Formula; Symmetry; Theory; Lowest zone-centre optic mode frequency (negative when imaginary) [1/cm]
CsScCdF6; P312, trigonal; optB88-vdW; 48.82